First-principles data

Within DFT-r2SCAN, intermetallic YCo<sub>2</sub>In in No. 51 (remark: the magnetic order is undecided) is found to have a total magnetic moment per atom of 0.00 μB/atom.

Within DFT-r2SCAN, intermetallic GdCu<sub>2</sub> in No. 191 is found to have a total magnetic moment per atom of 0.00 μB/atom.

Ba7PdW8O32 in P1 was studied in B3LYP, where its total magnetic moment per atom equals 0.00 μB/atom.

AgInSTe in No. 9 was studied in DFT-HSE06, where its total magnetic moment per atom equals 0.00 μB/atom.